Calculated properties

The point defect Ru(Ga) in cubic GaP (1-in-27 replacement) was studied in PET-OMat-S (machine-learned potential), where its substitution energy E_sub equals 1.92 eV.